PBEsol + defect scattering theory gives interstitial N in Nb (space group Im-3m) a residual resistivity per atomic percent in the dilute limit of 4.56 μΩ cm per at.%. optB88-vdW//rev-vdW-DF2 predicts that splitting of SiH$_2$OC(CH$_3$)(CHC(CH$_3$)(O))* on Ru(0001) into co-product adsorbates acetylacetonate (acac*) and SiH$_2$* (acac: acetylacetonate) (remark: not checked against measurements) has an energy of reaction with all species adsorbed separately of 0.03 eV. DFT (PBEsol) predicts that Sb substituting for Si at the coincidence interface of tetragonal WSi2(110) with Si-terminated 3C-SiC(111) (one solute atom per 0.71 nm², matched at 4:9 surface cells, rotated by 0.2°, SiC strained by -1.7% and -2.5%) (remark: not checked against measurements; an idealized interface, with no sites tried inside the SiC) has a segregation energy at the most stable site, relative to a substitutional site in bulk WSi$_2$ (negative = favorable segregation) of -1.57 eV. HSE06 on r2SCAN+rVV10 geometries predicts that o-ZrO$_2$ (Pca2₁, polar) ((101) film at 0% biaxial strain) (remark: not checked against measurements) has a calculated band gap of 5.52 eV. harmonic transition-state theory on RPBE//rev-vdW-DF2 predicts that splitting of chemisorbed or physisorbed Al(CH$_3$)$_2$ into Al(CH$_3$)* + CH$_3$* on aluminum-terminated θ-CuAl$_2$(001) has a base-10 logarithm of the forward reaction rate constant in s⁻¹ at 200 °C of 12.3, a base-10 logarithm of the forward reaction rate constant in s⁻¹ at 300 °C of 12.4, a base-10 logarithm of the forward reaction rate constant in s⁻¹ at 400 °C of 12.5 and a log10 k$_b$ (s⁻¹ per site, unit coverages) at 300 °C of 7.9. r2SCAN+rVV10 predicts that the reaction Ga(CH3)3(g) → Ga(CH3)2* + CH3* (dissociative adsorption; Ga(CH3)2 goes to the P atom and CH3 to the In atom) at two bonded surface atoms (bare In and bare P) on clean InP(110) surface (1.47 nm² cell) (remark: this method missed its lab check on barriers) has an energy barrier relative to the adsorbed reactants of 0.37 eV, a saddle-point energy relative to the reactant asymptote of -0.88 eV and an E$_a$ (reverse) of 0.39 eV. RPBE//rev-vdW-DF2 gives Rh(acac)(cod) adsorbed on Rh(111) precovered with 10.2 Si per nm² (1.57 nm² cell, acac: acetylacetonate, cod: 1,5-cyclooctadiene) (remark: the same calculation in rev-vdW-DF2 missed its lab check on clean surfaces; a bond is so stretched that an adsorbate may be little more than its pieces; an adsorbed state may be short-lived; it binds differently on the clean surface) a ΔE$_{ads}$ relative to the clean surface (positive = weaker adsorption) of -1.84 eV. RPBE-D3//r2SCAN+rVV10 gives the NH$_3$ adsorption complex on an isolated two-dimensional WS$_2$ single layer (coverage 0.72 per nm², intact) (remark: not checked against measurements) an adsorption energy, negative when adsorption is favourable of -0.15 eV. PBEsol on rescaled r2SCAN geometries gives a neutral C vacancy in NbC (space group Fm-3m) (removed C referred to the pure element) (remark: not checked against measurements; the defect's cell may have distorted, which slightly raises its energy) a formation energy E$_f$ of 0.14 eV. PBEsol with spin-orbit coupling gives monolayer SnSe (SnS type) (at +4% strain along the armchair axis with the other axis held, relaxed from a polar start) (remark: not checked against measurements) a valence band maximum relative to the vacuum above (at 0.80 of the way from Γ to X) of -4.366 eV and a conduction-band minimum (CBM) located 0.84 of the way from Γ to Y, measured from the upper-surface vacuum level of -3.659 eV. r2SCAN+rVV10 on rev-vdW-DF2 geometries predicts that an ordered monolayer of the sulfonic acid C4H10O3S (R-SO3H → RSO3* + H*, R = butyl, H* on a surface anion) on bare m-WO$_3$(001) surface (1.84 molecules per nm², 1 per cell) (remark: not checked against measurements; protons moved, so the layer isn't quite the equation's product) has a grafting energy per molecule from the vapour onto the ungrafted surface (favourable when negative) of -1.81 eV. DFT (PBEsol) predicts that the Σ5 (310)[001] symmetric tilt grain boundary in bcc Mo (pulled along its normal at 0 K with the lateral lattice held, 26-site bicrystal 3.2 Å across at its narrowest with boundaries 13 Å apart, 450 eV cutoff, strain counted from the clean bicrystal's length, tension positive) has an axial stress at an applied strain of 14.25% of 35.2 GPa. HSE06 on r2SCAN geometries predicts that a Ga atom (bonded to 4 O at 1.80 to 1.89 Å) (the lower in coupling of 2 such) in non-crystalline In–Ga–Zn oxide with [In]:[Ga]:[Zn] = 4:2:3 (defect-free, quenched sample 2) (remark: such values missed their lab check; a learned potential made the glass) has a ⁷¹Ga C_Q of 16.1 MHz. DD-RSH-CAM predicts that a N atom occupying an O lattice site in ZrHfO$_4$ (space group P-1) (an ordered alloy, on the 2i site with 1 Hf + 2 Zr + 1 O neighbours at a mean 2.20 Å) (remark: a further charge may be stable; this method missed its lab check) has a highest stable charge state of 5 e and a q$_{min}$ (lowest stable charge state) of -1 e. DFT (PBEsol) gives pseudomorphic Ti on Pd(110) (remark: the same calculation in r2SCAN+rVV10 missed its lab check on wetting; a stack has a lower form in a 2×2 cell) a differential formation energy per atom of monolayer 2 (reference: unstrained bulk metal) of 0.33 eV and a differential formation energy per atom of monolayer 3 (reference: unstrained bulk metal) of -0.20 eV. PBEsol at r2SCAN's lattice predicts that the Al-Ga pair (Al$_{\mathrm{Ga}}$–Ga$_{\mathrm{i}}$) in monoclinic Ga$_2$O$_3$ (charge +1, at a 4-fold site of Ga, Cs symmetry) (remark: the structure may be metastable in r2SCAN) has an average distance between the defect Al atom and 3 neighboring O atoms of 1.750 Å.